Computed values

Al<sub>2</sub>SrSi<sub>2</sub> (space group P-3m1) by PBEsol -> enthalpy of formation -0.30 eV per atom
Cd<sub>2</sub>CaP<sub>2</sub> (space group P-3m1), phosphorus-site carbon (C<sub>P</sub>), 1 out of 12 by MACE-MPA-0 (machine-learned potential) -> energy of substitution 3.76 eV